Calculations on the bound H–vacancy pair, with the vacancy on the Al site, in cubic Al2Au in Fm-3m (H next to 1 Au and 1 Al, including the vacancy's formation, H taken from H2 gas, removed Al referred to the pure element) with RPBE on rescaled r2SCAN geometries (remark: not checked against measurements) yield an E_sol (no ZPE) of 1.99 eV and a ZPE-corrected solution energy (ZPE from r2SCAN) of 2.02 eV.

With r2SCAN meta-GGA, we obtain for an extra Ru atom in amorphous Si2N2O (charge +3, Fermi level at mid-gap, mean over cells' lowest sites) (remark: not checked against measurements; a learned potential made the glass; the guest binds to a flaw of the glass in some cells) a solution energy relative to bulk Ru of 8.12 eV and an E_sol (ref. free Ru atom) of 1.85 eV.

With rev-vdW-DF2 on r2SCAN+rVV10 geometries, we obtain for one triplet O2 molecule in organosilicate glass (SiCOH) with one methyl group to three Si (modelled as Si30C10O55H30) (at one cell's lowest site, centred 2.75 Å from the nearest atom of the undisturbed glass, closest contact O to H 2.55 Å) (remark: not checked against measurements; the glass is a bond-switching model; the search can miss sites where the gas takes an electron or reacts) a solution energy (relative to the free gas, negative if bound) of -0.21 eV.

Calculations on a single Cu interstitial in low-density amorphous SiO2 (charge +1, Fermi level at mid-gap, mean over cells' lowest sites) with r2SCAN+rVV10 on r2SCAN geometries (remark: not checked against measurements; the glass is a bond-switching model) yield a solution energy relative to bulk Cu of 2.06 eV and an E_sol (ref. free Cu atom) of -2.08 eV.

With optB86b-vdW on r2SCAN geometries, we obtain for a gold-on-titanium substitution in tetragonal Ti2N in P42/mnm (rich limits set by the pure elements or spontaneous vacancies, ignoring other compounds) (remark: not checked against measurements) a solution energy of Au under Ti-rich conditions, relative to bulk Au of 3.93 eV and a solution energy of Au under N-rich conditions, relative to bulk Au of 1.75 eV.

Calculations on one N2 molecule in glassy Si2N2O (at one cell's lowest site, centred 3.21 Å from the nearest atom of the undisturbed glass, closest contact N to O 3.08 Å) with r2SCAN on r2SCAN+rVV10 geometries (remark: not checked against measurements; a learned potential made the glass; for the intact gas, which may also react with the glass) yield a solution energy (relative to the free gas, negative if bound) of -0.04 eV.

With rev-vdW-DF2 on r2SCAN+rVV10 geometries, we obtain for one H2 molecule in amorphous SiO_x (x = 1.5) in a supercell of composition Si44O66 (at one cell's lowest site, centred 2.98 Å from the nearest atom of the undisturbed glass, closest contact H to O 2.61 Å) (remark: not checked against measurements; the glass is a bond-switching model) a solution energy (relative to the free gas, negative if bound) of -0.14 eV.

Calculations on one CO molecule in organosilicate glass (SiCOH) with one methyl group to each Si (modelled as Si22C22O33H66) (at one cell's lowest site, centred 2.31 Å from the nearest atom of the undisturbed glass, closest contact O to H 2.62 Å) with PBE0-D3(BJ) on r2SCAN+rVV10 geometries (remark: not checked against measurements; the glass is a bond-switching model) yield a solution energy (relative to the free gas, negative if bound) of -0.22 eV.

Calculations on interstitial sodium in orthorhombic NiSi in Pnma with r2SCAN meta-GGA (remark: not checked against measurements; it pushes an atom of Ni off its site) yield a solution energy of Na relative to bulk Na of 4.05 eV.

Calculations on an excess Li atom in non-crystalline Si4O5N2 (charge +1, Fermi level at mid-gap, mean over cells' lowest sites) with r2SCAN meta-GGA (remark: not checked against measurements; a learned potential made the glass) yield a solution energy relative to bulk Li of -1.36 eV and an E_sol (ref. free Li atom) of -2.94 eV.

Calculations on interstitial Al in a-SiCN:H with 21 at.% H (charge +3, Fermi level at mid-gap, mean over cells' lowest sites) with DD-PBE0 on r2SCAN geometries (remark: not checked against measurements; the glass is a bond-switching model; the guest binds to a flaw of the glass in some cells) yield an E_sol (ref. free Al atom) of -2.36 eV.

With RPBE on r2SCAN geometries, we obtain for a cobalt-on-carbon substitution in cubic TaC in Fm-3m (remark: not checked against measurements) a solution energy of Co relative to bulk Co and diamond of 2.92 eV.

With PBEsol on r2SCAN geometries, we obtain for an excess W atom in non-crystalline Zr41Si11N48 (relaxed from the largest voids, mean over sites) (remark: not checked against measurements; a learned potential made the glass) a solution energy relative to bulk W of 1.11 eV.

With r2SCAN+rVV10, we obtain for one CO molecule in hydrogenated amorphous silicon carbide (SiC:H) with 42% H (modelled as Si40C44H60) (at one cell's lowest site, centred 2.84 Å from the nearest atom of the undisturbed glass, closest contact O to H 2.60 Å) (remark: not checked against measurements; the glass is a bond-switching model; for the intact gas, which may also react with the glass) a solution energy (relative to the free gas, negative if bound) of -0.35 eV and a zero-point correction to the dissolution energy of 0.02 eV.

Calculations on one NO molecule in amorphous SiO2 (at one cell's lowest site, centred 3.02 Å from the nearest atom of the undisturbed glass, closest contact N to O 2.86 Å) with r2SCAN+rVV10 (remark: not checked against measurements; a learned potential made the glass; the search can miss sites where the gas takes an electron or reacts) yield a solution energy (relative to the free gas, negative if bound) of -0.36 eV and a zero-point correction to the dissolution energy of 0.03 eV.

With r2SCAN+rVV10, we obtain for one H2O molecule in amorphous Ta2O5 (at one cell's lowest site, centred 1.84 Å from the nearest atom of the undisturbed glass, closest contact H to O 1.55 Å) (remark: not checked against measurements; a learned potential made the glass; bonds of the glass change; for the intact gas, which may also react with the glass) a solution energy (relative to the free gas, negative if bound) of -1.11 eV and a zero-point correction to the dissolution energy of 0.13 eV.